Calculations on orthorhombic Mg₃Mn₄O₇ in Immm, orthorhombic with r2SCAN+U yield a B_0 of 161 GPa.